Simulation summary

Calculations on cubic V3Sn(111) surface (space group Pm-3n) with r2SCAN yield an electron work function of 4.1 eV.
Calculations on tetragonal Nb2V5CrBeB4(102) surface (space group P4/mcc) (NM calculation) with r2SCAN yield an electron work function of 4.2 eV.
With r2SCAN, we obtain for orthorhombic LaNb2O6(201) surface (space group Pnma) an electron work function of 2.8 eV.
With r2SCAN, we obtain for orthorhombic Sc3GeSe2(001) surface (space group Immm) an electron work function of 2.9 eV.
Calculations on trigonal Cr2Zn(21-31) surface (space group P-3m1) with r2SCAN yield an electron work function of 3.8 eV.
With r2SCAN, we obtain for the (113) surface of Ni5Pt7 (space group P4/mmm) an electron work function of 5.1 eV.
Calculations on the (110) surface of Ta5Mo2C5 (space group I4/mmm) with r2SCAN yield an electron work function of 4.0 eV.
Calculations on Cu3Au-type VPt3(221) surface with r2SCAN yield an electron work function of 4.9 eV.
Calculations on the (21-30) surface of FeCuGa (space group P63/mmc) with r2SCAN yield an electron work function of 4.7 eV.
Calculations on the (131) surface of LaNi2Rh5B2 (space group Cmmm) with PBEsol yield an electron work function of 4.0 eV.
With r2SCAN, we obtain for tetragonal Co4Rh(120) surface (space group I4/m) an electron work function of 4.5 eV.
With r2SCAN, we obtain for orthorhombic SrFe5P3(100) surface (space group Cmcm) an electron work function of 3.8 eV.
Calculations on the (110) surface of Fe3Ni (space group Fm-3m) with r2SCAN yield an electron work function of 4.8 eV.
Calculations on orthorhombic Hf2Si(013) surface (space group Pnma) with r2SCAN yield an electron work function of 3.7 eV.
Calculations on the (221) surface of Nb6VGe (space group Pm-3) with r2SCAN yield an electron work function of 3.8 eV.
Calculations on tetragonal Cr2IrO6(211) surface (space group P42/mnm) with r2SCAN yield an electron work function of 6.1 eV.
Calculations on tetragonal LaTiN2(103) surface (space group P4/nmm) with r2SCAN yield an electron work function of 3.0 eV.
Calculations on hexagonal MoAl5(11-20) surface (space group P6322) with r2SCAN yield an electron work function of 4.2 eV.
With r²SCAN+rVV10, we obtain for the (101) surface of BiInS2 (space group P21/m) an electron work function of 4.8 eV.
Calculations on tetragonal W2B(312) surface (space group I4/mcm) with PBEsol yield an electron work function of 4.7 eV.
Calculations on the (10-12) surface of Ti3Mn2Si3 (space group P63/mcm) with r2SCAN yield an electron work function of 4.3 eV.
With r2SCAN, we obtain for CsCl-type RuSi(210) surface (space group Pm-3m) an electron work function of 4.7 eV.
With r2SCAN, we obtain for the (110) surface of ScAu2Al (space group Fm-3m) an electron work function of 4.0 eV.
Calculations on the (213) surface of Fe3Ge (space group I4/mmm) with r²SCAN+rVV10 yield an electron work function of 4.4 eV.
Calculations on tetragonal Y2FeRu(100) surface (space group I4/mmm) with r2SCAN yield an electron work function of 3.2 eV.
Calculations on tetragonal Au2ZnGa3(100) surface (space group P4/nmm) with r2SCAN yield an electron work function of 4.5 eV.
With r2SCAN, we obtain for rhombohedral Y2Fe3Ru(10-11) surface (space group R-3m) an electron work function of 2.9 eV.
With r2SCAN, we obtain for the (02-21) surface of Co2Ga3 (space group P-3m1) an electron work function of 4.4 eV.
Calculations on tetragonal YFeC(101) surface (space group P42/mmc) with r2SCAN yield an electron work function of 3.0 eV.
Calculations on rhombohedral W3B(11-23) surface (space group R-3c) with r2SCAN yield an electron work function of 4.9 eV.
Calculations on hexagonal Li5NiN2(21-30) surface (space group P6/mmm) with r2SCAN yield an electron work function of 2.6 eV.
Calculations on tetragonal Mn2FeGa(101) surface (space group P4/mmm) with r2SCAN yield an electron work function of 4.2 eV.